Relaxed structures from a DFT study of one Cl2 molecule in amorphous SiO2 of ordinary density, built by bond switching

They can include metastable forms, forms that only their symmetry keeps from distorting, and reference structures, such as a clean host or a free molecule. Many lattices were held, and may come from another functional. Learned potentials proposed many of the starting structures, and made any amorphous part.

A cell of the film with one added Cl2 (2 Cl, 72 O and 36 Si atoms), relaxed in r2SCAN+rVV10:
110
Lattice="12.2998 -0.1893 0.2126 -0.1886 11.4573 0.0332 0.2144 0.0324 11.7593" pbc="T T T"
Cl 8.572 3.432 0.258
Si 1.784 5.143 0.371
O 5.407 11.361 0.373
O 2.456 6.599 0.567
O 6.714 9.045 0.631
O 8.169 -0.067 0.696
Si 9.781 -0.097 0.723
O 10.019 9.83 0.966
O 2.797 4.099 1.15
O 0.326 5.031 1.108
Si 6.115 7.594 1.07
Si 10.544 8.327 1.147
Si 6.618 10.606 1.103
O 4.609 7.791 1.61
Si 1.145 9.277 1.575
O 10.37 0.76 1.925
Si 3.16 7.171 1.919
O 11.987 8.391 1.878
Cl 7.702 3.283 2.037
O 9.558 7.518 2.125
O 1.211 10.801 2.143
O 7.006 7 2.28
O 2.209 8.382 2.413
O 6.274 10.659 2.679
O 11.3 3.013 2.784
Si 2.881 4.342 2.773
Si 12.257 4.297 2.814
O 3.281 5.919 2.969
Si 8.291 7.517 3.124
Si 10.944 1.499 3.213
O 1.366 4.075 3.3
Si 1.273 0.035 3.58
O 3.79 3.319 3.627
O 11.601 5.454 3.731
O 8.019 9.008 3.72
O 12.229 0.736 3.82
O 2.507 1.016 3.961
Si 6.864 10.092 4.071
O 9.787 1.489 4.312
O 8.553 6.534 4.364
O 1.011 10.247 4.636
Si 3.228 2.25 4.735
O 0.625 7.599 4.668
O 5.659 9.363 4.888
O 7.523 11.341 4.85
O 3.029 8.512 5.133
Si 12.04 6.095 5.158
Si 8.534 1.202 5.251
O 7.606 2.552 5.262
Si 1.431 8.842 5.303
O 4.499 1.696 5.595
O 2.199 3.009 5.735
O 0.606 5.209 5.795
Si 4.328 9.216 5.801
Si 9.098 6.301 5.864
O 10.697 6.528 5.952
O 8.822 4.746 6.223
O 3.783 10.683 6.178
Si 7.606 3.701 6.414
O 6.244 4.542 6.533
Si 1.129 3.893 6.559
Si 4.629 0.556 6.747
O 9.126 1.008 6.752
O 0.978 8.983 6.848
O 8.339 7.322 6.875
O 6.163 0.218 7.213
O 12.146 2.765 7.166
O 4.699 8.43 7.17
O 4.305 5.857 7.48
O 7.731 2.945 7.848
Si 5.375 4.732 7.886
O 7.673 9.669 7.941
O 3.741 0.968 8.033
O 1.814 4.351 7.962
Si 4.029 7.302 8.131
Si 8.746 1.73 8.16
O 4.667 3.354 8.249
Si 8.279 8.184 8.246
O 2.447 7.396 8.281
Si 1.279 8.488 8.345
Si 6.815 10.946 8.459
Si 11.622 2.244 8.609
O 11.957 0.674 8.803
O 10.038 2.419 8.819
O 9.742 8.125 8.91
O 8.037 0.587 9.056
Si 4.041 2.157 9.095
O 6.176 5.228 9.221
O 12.294 7.582 9.231
O 1.811 9.759 9.183
O 7.335 7.541 9.361
Si 1.605 3.802 9.469
O 4.729 7.382 9.595
O 5.76 10.57 9.631
O 2.657 2.608 9.78
O 12.382 3.069 9.788
Si 10.992 8.269 9.903
Si 6.144 6.672 9.969
O 11.29 9.837 9.961
Si 11.854 -0.101 10.217
O 5.114 1.604 10.172
O 1.858 4.949 10.557
Si 1.957 10.451 10.628
Si 5.135 0.053 10.657
O 0.996 0.133 10.751
O 3.417 11.059 10.792
O 10.664 0.517 11.125
O 10.783 7.696 11.412
O 6.323 6.605 11.57
O 1.747 9.337 11.771

A cell of the film with one added Cl2 (2 Cl, 72 O and 36 Si atoms), relaxed in r2SCAN+rVV10:
110
Lattice="12.2998 -0.1893 0.2126 -0.1886 11.4573 0.0332 0.2144 0.0324 11.7593" pbc="T T T"
Si 1.795 5.14 0.381
O 5.435 11.366 0.367
O 2.461 6.599 0.579
O 6.713 9.024 0.594
O 8.198 -0.122 0.657
Si 9.808 -0.093 0.717
O 10.111 9.86 0.994
O 0.333 5.029 1.112
Si 6.121 7.58 1.056
Si 6.641 10.577 1.081
O 2.808 4.101 1.167
Si 10.578 8.335 1.152
Cl 6.161 2.424 1.616
O 4.624 7.772 1.614
Si 1.159 9.27 1.577
O 10.323 0.81 1.916
Si 3.17 7.169 1.929
O 12.017 8.352 1.891
O 9.568 7.544 2.12
O 1.208 10.797 2.136
Cl 6.584 4.262 2.246
O 7.026 7.021 2.279
O 2.239 8.397 2.415
O 6.295 10.622 2.654
O 11.299 3.025 2.793
Si 2.884 4.347 2.791
Si 12.262 4.303 2.819
O 3.275 5.926 2.988
Si 8.313 7.533 3.128
Si 10.93 1.512 3.211
O 1.365 4.077 3.309
Si 1.263 0.036 3.571
O 3.778 3.329 3.661
O 11.606 5.463 3.731
O 8.036 9.013 3.742
O 12.21 0.724 3.797
O 2.489 1.023 3.957
Si 6.866 10.089 4.067
O 9.776 1.502 4.314
O 8.57 6.531 4.352
O 1.009 10.251 4.63
Si 3.214 2.246 4.748
O 0.622 7.608 4.666
O 7.508 11.351 4.836
O 5.656 9.362 4.877
O 3.027 8.509 5.128
Si 8.52 1.208 5.248
Si 12.047 6.1 5.159
O 7.592 2.551 5.267
Si 1.431 8.848 5.3
O 4.482 1.683 5.604
O 2.183 2.995 5.754
O 0.621 5.22 5.795
Si 4.329 9.206 5.796
Si 9.103 6.299 5.86
O 10.702 6.522 5.956
O 8.814 4.748 6.218
O 3.78 10.668 6.183
Si 7.599 3.702 6.412
O 6.235 4.542 6.533
Si 1.125 3.902 6.567
O 9.111 0.999 6.748
Si 4.62 0.543 6.752
O 0.981 8.994 6.845
O 8.349 7.331 6.861
O 6.157 0.21 7.213
O 12.131 2.789 7.171
O 4.704 8.41 7.158
O 4.291 5.843 7.481
O 7.728 2.946 7.846
Si 5.362 4.718 7.883
O 7.672 9.665 7.941
O 3.734 0.946 8.043
O 1.812 4.358 7.97
Si 4.026 7.292 8.125
Si 8.74 1.728 8.156
O 4.659 3.334 8.236
Si 8.279 8.18 8.239
O 2.445 7.396 8.273
Si 1.282 8.494 8.34
Si 6.814 10.942 8.456
Si 11.619 2.256 8.614
O 11.979 0.69 8.799
O 10.034 2.406 8.816
O 9.736 8.126 8.919
O 8.029 0.588 9.054
Si 4.03 2.146 9.094
O 6.157 5.209 9.223
O 12.294 7.592 9.226
O 1.824 9.758 9.182
O 7.328 7.517 9.336
Si 1.603 3.804 9.475
O 4.725 7.376 9.589
O 5.761 10.563 9.631
O 2.648 2.601 9.776
O 12.377 3.081 9.794
Si 10.994 8.282 9.898
O 11.291 9.851 9.943
Si 6.139 6.658 9.959
Si 11.872 -0.092 10.208
O 5.104 1.596 10.174
O 1.873 4.944 10.567
Si 1.966 10.442 10.63
Si 5.139 0.046 10.654
O 1.011 0.13 10.747
O 3.43 11.036 10.817
O 10.689 0.529 11.123
O 10.793 7.718 11.413
O 6.33 6.594 11.559
O 1.74 9.326 11.767

A cell of the film with one added Cl2 (2 Cl, 72 O and 36 Si atoms), relaxed in r2SCAN+rVV10:
110
Lattice="12.2998 -0.1893 0.2126 -0.1886 11.4573 0.0332 0.2144 0.0324 11.7593" pbc="T T T"
O 1.655 9.499 0.211
O 5.443 11.347 0.297
Si 1.724 5.242 0.435
O 2.355 6.719 0.64
O 6.742 9.051 0.621
O 8.24 -0.082 0.701
Si 9.865 -0.071 0.668
Cl 1.145 1.925 0.884
Cl 3.034 1.359 1.031
Si 6.087 7.616 1.036
O 10.157 9.903 1.072
Si 6.654 10.617 1.07
O 2.811 4.282 1.207
O 0.27 5.091 1.179
Si 10.551 8.35 1.164
O 4.59 7.847 1.597
O 10.508 0.953 1.716
Si 1.117 9.306 1.705
O 12.026 8.287 1.823
Si 3.142 7.253 1.971
O 9.532 7.59 2.145
O 6.991 6.977 2.217
O 0.985 10.756 2.4
O 2.218 8.452 2.534
O 6.245 10.694 2.632
Si 2.87 4.452 2.832
O 11.245 3.103 2.923
Si 12.224 4.373 2.895
O 3.297 6.019 3.042
Si 8.237 7.528 3.103
Si 10.847 1.557 3.164
O 1.352 4.194 3.363
O 3.749 3.362 3.633
O 7.894 8.995 3.716
Si 1.085 0.105 3.773
O 11.562 5.533 3.799
O 12.013 0.768 3.954
O 9.498 1.424 4.006
Si 6.739 10.082 4.048
O 2.308 1.128 4.088
O 8.517 6.545 4.337
O 0.466 7.745 4.712
Si 3.169 2.331 4.768
O 5.499 9.354 4.819
O 0.869 10.399 4.918
O 7.371 11.305 4.887
Si 8.408 1.191 5.143
O 7.488 2.536 5.198
Si 11.977 6.186 5.223
O 2.857 8.582 5.217
Si 1.276 8.934 5.443
O 4.451 1.715 5.566
O 2.256 3.19 5.792
Si 9.033 6.279 5.841
Si 4.214 9.233 5.808
O 0.596 5.349 5.871
O 10.615 6.56 6.013
O 8.815 4.698 6.111
O 3.743 10.714 6.208
Si 7.58 3.684 6.339
O 6.249 4.563 6.483
O 9.162 1.079 6.583
Si 1.145 4.021 6.61
Si 4.596 0.596 6.735
O 8.217 7.235 6.871
O 0.81 8.965 6.99
O 6.134 0.265 7.195
O 12.192 2.833 7.151
O 4.59 8.408 7.153
O 4.291 5.818 7.388
O 7.745 2.939 7.773
Si 5.39 4.744 7.837
O 7.7 9.681 7.779
O 3.695 1.027 8.008
Si 8.8 1.746 8.03
O 1.794 4.427 8.041
O 2.318 7.193 8.1
Si 3.915 7.23 8.053
O 4.737 3.349 8.233
Si 8.185 8.174 8.19
Si 1.171 8.27 8.392
Si 6.87 10.956 8.352
Si 11.66 2.235 8.559
O 11.941 0.644 8.664
O 10.075 2.431 8.721
O 8.131 0.572 8.912
O 9.616 8.034 8.918
Si 4.067 2.182 9.084
O 6.174 5.292 9.161
O 12.167 7.371 9.259
O 7.133 7.696 9.293
O 1.843 9.354 9.356
Si 1.605 3.825 9.528
O 0.123 3.167 9.58
O 4.551 7.313 9.55
O 5.904 10.543 9.579
O 2.735 2.699 9.82
O 11.304 9.741 9.757
Si 6.028 6.727 9.914
Si 10.901 8.193 9.863
O 5.148 1.555 10.112
Si 11.693 11.256 10.073
O 3.516 10.899 10.54
O 0.873 11.468 10.522
Si 5.199 -0.006 10.554
O 1.774 4.978 10.633
Si 2.03 10.334 10.602
O 10.713 0.392 10.998
O 10.678 7.763 11.415
O 6.238 6.661 11.512

A cell of the film with one added Cl2 (2 Cl, 72 O and 36 Si atoms), relaxed in r2SCAN+rVV10:
110
Lattice="12.2998 -0.1893 0.2126 -0.1886 11.4573 0.0332 0.2144 0.0324 11.7593" pbc="T T T"
O 1.695 9.221 0.077
Cl -0.038 2.515 0.159
Si 1.791 5.159 0.388
O 5.394 11.339 0.368
O 2.562 6.571 0.562
O 6.724 9.016 0.609
O 8.153 -0.102 0.73
Si 9.764 -0.108 0.769
O 2.768 4.056 1.132
Si 6.149 7.563 1.07
O 10.061 9.857 1.119
Si 6.596 10.568 1.101
O 0.383 5.174 1.236
Si 10.595 8.349 1.197
Si 1.235 9.223 1.621
O 4.667 7.774 1.667
O 10.293 0.86 1.924
Si 3.226 7.122 1.94
O 12.055 8.388 1.885
O 7.083 6.959 2.243
O 9.625 7.51 2.166
O 1.329 10.749 2.175
O 2.248 8.292 2.477
Si -0.013 4.53 2.693
O 6.22 10.59 2.669
Si 2.909 4.293 2.751
O 11.292 3.074 2.994
O 3.357 5.852 2.961
Si 8.329 7.5 3.128
Si 10.951 1.511 3.236
O 1.406 4.068 3.337
O 3.845 3.251 3.547
Si 1.311 0.023 3.582
O 12.265 0.712 3.715
O 8.007 8.987 3.707
O 11.618 5.503 3.796
O 2.529 1.005 3.995
Si 6.835 10.051 4.061
O 9.831 1.382 4.364
O 8.581 6.534 4.383
Si 3.303 2.239 4.712
O 0.606 7.638 4.733
O 0.999 10.271 4.675
O 7.481 11.322 4.811
O 5.653 9.32 4.906
Si 8.531 1.141 5.25
Si 12.043 6.126 5.226
O 3.011 8.527 5.187
O 7.66 2.525 5.259
Si 1.419 8.875 5.358
O 4.567 1.687 5.579
O 2.335 3.08 5.698
O 0.626 5.227 5.823
Si 4.327 9.217 5.833
Si 9.1 6.297 5.893
O 10.695 6.542 6.024
O 8.844 4.735 6.229
O 3.808 10.696 6.188
Si 7.645 3.67 6.41
Si 1.226 3.907 6.521
O 6.272 4.496 6.524
Si 4.663 0.566 6.753
O 9.079 0.888 6.754
O 8.305 7.304 6.894
O 0.96 9.024 6.902
O 12.294 2.675 7.053
O 6.19 0.221 7.23
O 4.688 8.447 7.214
O 4.361 5.866 7.431
O 7.778 2.913 7.841
O 1.937 4.398 7.904
Si 5.404 4.727 7.867
O 3.753 0.992 8.022
O 7.704 9.674 7.966
Si 8.774 1.679 8.139
Si 4.016 7.276 8.121
O 2.425 7.332 8.219
O 4.682 3.367 8.262
Si 8.255 8.166 8.267
Si 1.273 8.438 8.363
Si 11.709 2.241 8.503
Si 6.835 10.947 8.479
O 10.12 2.349 8.688
O 12.104 0.723 8.89
O 9.704 8.017 8.953
O 8.055 0.586 9.09
Si 4.029 2.177 9.096
O 6.202 5.23 9.203
O 12.286 7.53 9.249
O 1.854 9.655 9.242
Si 1.634 3.89 9.409
O 7.259 7.584 9.367
O 12.387 3.259 9.551
O 4.668 7.324 9.609
O 5.756 10.581 9.633
O 2.634 2.652 9.757
O 11.261 9.825 9.78
Si 10.982 8.252 9.887
Si 6.11 6.66 9.971
O 5.092 1.617 10.186
Si 11.663 11.296 10.248
O 1.815 4.989 10.568
Si 5.123 0.061 10.654
Si 1.99 10.36 10.675
O 3.396 11.093 10.773
O 0.754 11.397 10.874
O 10.61 0.379 11.106
O 10.808 7.782 11.437
O 6.307 6.576 11.57
Cl 10.779 3.357 11.886

A cell of the film (72 O and 36 Si atoms), relaxed in r2SCAN+rVV10:
108
Lattice="12.2998 -0.1893 0.2126 -0.1886 11.4573 0.0332 0.2144 0.0324 11.7593" pbc="T T T"
Si 1.787 5.143 0.368
O 5.403 11.355 0.371
O 2.464 6.598 0.561
O 6.717 9.046 0.634
O 8.164 -0.059 0.702
Si 9.776 -0.109 0.734
O 9.995 9.813 0.965
O 2.796 4.096 1.148
O 0.331 5.04 1.111
Si 6.116 7.596 1.074
Si 10.538 8.316 1.146
Si 6.615 10.606 1.104
O 4.61 7.793 1.614
Si 1.145 9.278 1.57
O 10.364 0.733 1.948
Si 3.161 7.171 1.916
O 11.986 8.393 1.867
O 9.563 7.507 2.136
O 1.205 10.799 2.144
O 7.008 7 2.282
O 2.205 8.379 2.409
O 6.27 10.659 2.679
O 11.316 2.998 2.76
Si 2.882 4.339 2.771
Si 12.261 4.291 2.811
O 3.282 5.917 2.965
Si 8.291 7.516 3.128
Si 10.948 1.495 3.218
O 1.368 4.073 3.301
Si 1.271 0.028 3.585
O 3.79 3.313 3.62
O 11.595 5.437 3.734
O 8.019 9.011 3.716
O 12.226 0.729 3.836
O 2.505 1.009 3.963
Si 6.867 10.096 4.07
O 9.784 1.523 4.31
O 8.548 6.535 4.37
O 1.011 10.235 4.635
Si 3.231 2.245 4.731
O 0.633 7.583 4.664
O 7.535 11.346 4.839
O 5.663 9.37 4.891
O 3.034 8.509 5.13
Si 8.534 1.212 5.25
Si 12.039 6.085 5.158
O 7.599 2.552 5.272
Si 1.434 8.83 5.299
O 4.501 1.691 5.59
O 2.205 3.007 5.732
O 0.599 5.197 5.799
Si 4.33 9.217 5.801
Si 9.098 6.299 5.868
O 10.697 6.529 5.948
O 8.825 4.744 6.225
O 3.779 10.68 6.181
Si 7.606 3.702 6.418
O 6.247 4.55 6.539
Si 1.132 3.884 6.56
Si 4.631 0.554 6.744
O 9.127 1.005 6.747
O 0.98 8.968 6.844
O 8.341 7.32 6.88
O 6.166 0.213 7.206
O 12.158 2.745 7.166
O 4.703 8.429 7.168
O 4.304 5.861 7.488
O 7.731 2.944 7.85
Si 5.378 4.738 7.891
O 7.675 9.667 7.939
O 3.748 0.971 8.032
O 1.817 4.346 7.961
Si 4.035 7.308 8.137
Si 8.749 1.729 8.156
Si 8.287 8.186 8.248
O 4.676 3.357 8.251
O 2.455 7.407 8.299
Si 1.281 8.493 8.348
Si 6.818 10.945 8.454
Si 11.626 2.233 8.61
O 11.95 0.661 8.812
O 10.044 2.413 8.811
O 9.754 8.136 8.903
O 8.039 0.586 9.051
Si 4.049 2.159 9.095
O 6.18 5.236 9.224
O 12.298 7.586 9.239
O 1.799 9.775 9.177
O 7.352 7.543 9.372
Si 1.609 3.796 9.468
O 4.742 7.397 9.595
O 5.763 10.569 9.627
O 2.666 2.608 9.782
O 12.391 3.055 9.786
Si 10.993 8.267 9.91
Si 6.153 6.68 9.972
O 11.291 9.834 9.996
Si 11.853 -0.101 10.233
O 5.123 1.603 10.17
O 1.856 4.946 10.556
Si 1.956 10.458 10.625
Si 5.137 0.051 10.652
O 0.997 0.14 10.762
O 3.418 11.064 10.782
O 10.666 0.519 11.146
O 10.773 7.681 11.414
O 6.325 6.608 11.574
O 1.754 9.341 11.767

A cell of the film with one added Cl2 (2 Cl, 72 O and 36 Si atoms), relaxed in r2SCAN+rVV10:
110
Lattice="11.4736 -0.0579 0.1384 -0.0578 11.8644 0.1829 0.1383 0.1832 11.6445" pbc="T T T"
O 4.325 7.304 0.333
O 5.968 10.315 0.293
Cl 1.238 5.59 0.386
O 9.414 9.628 0.524
Si 4.937 3.131 0.729
O 9.521 4.328 0.701
O 6.52 2.857 0.818
Si 0.634 1.038 0.878
O 11.36 2.402 0.944
O 10.992 11.648 0.934
O 8.828 1.805 1.038
Si 9.931 2.944 1.444
O 4.725 4.606 1.374
O 4.118 2.023 1.593
O 2.19 8.362 1.61
Si 3.72 7.866 1.707
Si 10.253 10.411 1.659
Si 5.716 10.206 1.883
O 4.553 9.153 2.186
O 1.29 0.765 2.31
O 11.325 9.38 2.267
O 5.351 11.672 2.414
O 6.999 9.664 2.681
Si 4.627 1.074 2.813
Si 4.835 5.391 2.8
O 3.825 6.645 2.773
Si 1.238 8.967 2.773
O 9.267 10.907 2.858
O 10.107 3.227 3.01
O 6.325 5.986 3.17
O 1.971 10.245 3.445
O 5.66 1.937 3.696
O 8.894 5.44 3.71
Si 8.191 10.001 3.685
Si 1.877 11.832 3.735
O 3.408 0.586 3.752
O 1.013 7.789 3.847
O 4.457 4.321 3.974
Si 10.089 4.408 4.094
O 8.923 8.611 4.129
O 11.454 5.282 4.189
Si 7.396 5.488 4.29
Si 5.511 3.254 4.612
O 6.953 3.974 4.677
Si 0.413 6.685 4.843
O 1.035 0.213 4.866
O 7.658 10.664 5.089
O 10.846 9.932 5.275
O 9.825 3.642 5.484
Si 9.831 8.671 5.48
O 9.995 0.541 5.67
O 7.444 6.317 5.698
O 10.579 7.275 5.718
O 1.457 6.335 6.008
Si 11.197 11.367 5.958
O 5.047 2.783 6.08
O 7.429 1.742 6.345
Si 8.843 1.018 6.732
O 8.87 9.021 6.741
Si 7.777 10.213 6.673
O 5.329 0.269 6.83
Si 5.924 1.758 6.973
Si 9.795 3.649 7.088
Si 7.48 5.787 7.238
O 3.658 6.319 7.346
O 6.368 9.773 7.322
O 0.131 11.073 7.336
O 8.62 4.672 7.529
Si 2.075 6.641 7.456
O 11.266 4.061 7.592
O 6.031 5.158 7.574
O 8.311 11.473 7.566
O 9.536 2.145 7.666
O 3.808 10.152 7.744
O 1.969 8.209 7.844
Si 5.261 10.81 7.929
O 7.732 7.011 8.247
Si 4.611 5.424 8.279
O 5.761 2.2 8.539
O 3.876 4.02 8.508
O 1.362 5.773 8.634
Si 2.832 9.284 8.691
Si 0.38 4.511 8.909
Si 0.418 11.099 8.917
O 0.668 0.791 9.106
O 3.222 1.629 9.19
Si 4.412 2.722 9.293
O 1.751 10.284 9.353
O 5.616 11.203 9.469
O 1.181 3.296 9.615
O 4.793 6.128 9.725
Si 1.724 1.78 9.805
Si 7.857 7.289 9.831
O 3.83 8.587 9.76
O 10.652 10.39 9.832
O 10.539 4.839 9.912
O 9.099 8.279 10.097
O 8.07 10.659 10.172
O 6.467 7.979 10.338
Si 4.891 7.571 10.438
O 8.393 3.27 10.456
O 8.181 5.899 10.603
Si 9.36 9.799 10.563
Si 6.697 11.308 10.672
O 4.65 3.166 10.827
Si 9.198 4.661 10.791
O 7.109 0.964 10.935
O 1.875 1.321 11.353
Si 7.781 2.269 11.597
Cl 11.543 7.144 11.752

A cell of the film with one added Cl2 (2 Cl, 72 O and 36 Si atoms), relaxed in r2SCAN+rVV10:
110
Lattice="11.4736 -0.0579 0.1384 -0.0578 11.8644 0.1829 0.1383 0.1832 11.6445" pbc="T T T"
O 4.403 7.383 0.346
O 5.976 10.318 0.273
O 9.332 9.678 0.507
Si 4.93 3.16 0.736
O 9.518 4.334 0.736
O 6.506 2.84 0.81
Si 0.626 1.027 0.866
O 11.319 2.37 0.887
O 11.026 11.594 0.962
O 8.806 1.806 1.07
O 4.777 4.641 1.383
Si 9.927 2.934 1.454
O 4.089 2.074 1.611
O 2.177 8.3 1.586
Si 10.234 10.367 1.646
Si 3.741 7.916 1.705
Cl 1.24 5.156 1.777
Si 5.708 10.254 1.862
O 11.263 9.247 2.184
O 4.489 9.262 2.174
O 1.279 0.821 2.313
O 5.394 11.745 2.356
Si 1.19 8.911 2.719
O 6.968 9.679 2.678
Si 4.611 1.091 2.798
Si 4.883 5.434 2.803
O 3.914 6.719 2.786
O 9.279 10.869 2.87
O 10.149 3.198 3.02
O 6.384 6 3.168
O 1.873 10.235 3.352
O 3.406 0.511 3.703
O 5.613 1.95 3.718
O 8.934 5.413 3.729
Si 8.171 9.987 3.681
Si 1.85 11.814 3.696
O 0.985 7.766 3.836
O 4.483 4.377 3.985
Si 10.104 4.361 4.123
O 8.883 8.588 4.132
O 11.473 5.235 4.263
Si 7.43 5.477 4.294
Si 5.509 3.28 4.617
O 6.972 3.963 4.662
O 1.033 0.173 4.85
Si 0.402 6.684 4.867
O 7.645 10.662 5.082
O 10.821 9.908 5.269
O 9.823 3.589 5.503
Si 9.798 8.655 5.478
O 9.998 0.525 5.674
O 7.469 6.297 5.706
O 10.553 7.259 5.72
O 1.458 6.364 6.026
Si 11.193 11.339 5.952
O 5.063 2.824 6.095
O 7.439 1.752 6.361
Si 8.846 1.006 6.737
O 8.84 9.012 6.738
Si 7.755 10.21 6.665
O 5.32 0.299 6.826
Si 5.928 1.782 6.981
Si 9.784 3.621 7.109
Si 7.489 5.773 7.247
O 6.338 9.786 7.308
O 0.133 11.04 7.327
O 3.663 6.343 7.359
O 8.591 4.622 7.537
Si 2.08 6.657 7.473
O 11.233 4.093 7.615
O 6.028 5.186 7.594
O 8.297 11.464 7.558
O 9.552 2.114 7.685
O 3.785 10.185 7.742
O 1.967 8.22 7.87
Si 5.244 10.836 7.919
O 7.787 6.991 8.246
Si 4.61 5.448 8.299
O 5.76 2.222 8.547
O 3.872 4.045 8.525
O 1.374 5.771 8.642
Si 2.834 9.304 8.703
Si 0.367 4.527 8.927
Si 0.412 11.094 8.911
O 0.673 0.789 9.075
O 3.222 1.646 9.188
Si 4.409 2.741 9.302
O 1.743 10.286 9.373
O 5.601 11.227 9.459
O 1.152 3.28 9.587
O 4.777 6.154 9.747
Si 1.717 1.777 9.791
Si 7.886 7.285 9.828
O 3.85 8.618 9.761
O 10.641 10.41 9.835
O 10.558 4.891 9.963
O 9.131 8.267 10.095
O 8.045 10.625 10.111
O 6.493 7.992 10.296
Si 4.918 7.607 10.438
O 8.419 3.273 10.477
Si 9.346 9.798 10.544
O 8.178 5.901 10.625
Si 6.701 11.307 10.647
O 4.644 3.186 10.834
Si 9.206 4.672 10.822
O 7.145 0.955 10.915
O 1.864 1.306 11.337
Si 7.782 2.264 11.602
Cl 2.032 5.521 11.557

A cell of the film with one added Cl2 (2 Cl, 72 O and 36 Si atoms), relaxed in r2SCAN+rVV10:
110
Lattice="11.4736 -0.0579 0.1384 -0.0578 11.8644 0.1829 0.1383 0.1832 11.6445" pbc="T T T"
O 4.302 7.303 0.291
O 5.993 10.317 0.257
O 9.32 9.694 0.498
Si 4.958 3.152 0.746
O 6.531 2.825 0.825
O 9.509 4.338 0.79
Si 0.619 1.041 0.904
O 11.34 2.402 0.94
O 11.003 11.62 0.998
O 8.829 1.794 1.085
O 4.807 4.644 1.369
Si 9.928 2.934 1.495
O 4.107 2.079 1.626
O 2.123 8.223 1.565
Si 3.696 7.868 1.663
Si 10.21 10.376 1.651
Si 5.683 10.227 1.835
O 4.457 9.223 2.083
O 11.241 9.255 2.188
O 1.284 0.832 2.339
O 5.364 11.716 2.335
Si 1.177 8.9 2.696
O 6.92 9.649 2.685
Si 4.615 1.072 2.802
Si 4.909 5.436 2.79
O 3.896 6.688 2.76
O 9.236 10.853 2.868
O 10.137 3.188 3.063
O 6.393 6.033 3.174
O 1.919 10.22 3.257
O 3.416 0.484 3.709
O 5.63 1.913 3.725
O 8.952 5.443 3.697
Si 8.132 9.967 3.678
Si 1.867 11.778 3.676
O 0.985 7.808 3.865
O 4.53 4.365 3.959
Si 10.124 4.402 4.116
O 8.845 8.569 4.127
O 11.49 5.283 4.17
Si 7.455 5.484 4.277
Si 5.557 3.27 4.59
O 7.022 3.949 4.593
Si 0.388 6.693 4.85
Cl 1.753 3.13 4.998
O 0.974 11.916 5
O 7.618 10.648 5.08
O 10.777 9.872 5.306
O 9.856 3.692 5.532
Si 9.751 8.62 5.481
O 10.014 0.524 5.644
O 7.504 6.266 5.712
O 10.515 7.227 5.698
O 1.406 6.363 6.041
Si 11.181 11.307 5.952
O 5.13 2.862 6.085
O 7.466 1.755 6.359
Cl 2.174 2.113 6.64
Si 8.872 0.999 6.718
O 8.785 8.972 6.736
Si 7.737 10.203 6.664
O 5.331 0.325 6.816
Si 5.957 1.801 6.978
Si 9.797 3.636 7.135
Si 7.487 5.751 7.256
O 3.639 6.306 7.315
O 6.32 9.804 7.322
O 0.126 11.073 7.341
O 6.015 5.166 7.544
Si 2.066 6.654 7.471
O 8.322 11.454 7.534
O 8.581 4.603 7.587
O 9.586 2.106 7.661
O 11.226 4.1 7.698
O 3.767 10.238 7.732
O 1.989 8.226 7.85
Si 5.234 10.868 7.918
Si 4.603 5.434 8.257
O 7.748 6.966 8.273
O 5.77 2.225 8.547
O 3.879 4.034 8.532
O 1.383 5.794 8.675
Si 2.838 9.322 8.684
Si 0.414 11.114 8.924
Si 0.388 4.549 8.989
O 0.685 0.805 9.12
O 3.23 1.646 9.243
Si 4.426 2.743 9.315
O 1.74 10.287 9.369
O 5.598 11.261 9.457
O 1.184 3.32 9.686
O 4.796 6.163 9.685
O 3.88 8.641 9.723
Si 1.723 1.797 9.847
Si 7.878 7.279 9.85
O 10.643 10.422 9.842
O 10.601 4.927 10.05
O 9.123 8.272 10.086
O 8.042 10.627 10.084
O 6.489 7.98 10.346
Si 4.908 7.596 10.411
O 8.458 3.28 10.502
Si 9.341 9.804 10.534
Si 6.709 11.318 10.636
O 8.194 5.907 10.659
O 4.671 3.188 10.845
O 7.173 0.959 10.911
Si 9.228 4.686 10.869
O 1.865 1.306 11.383
Si 7.811 2.259 11.612
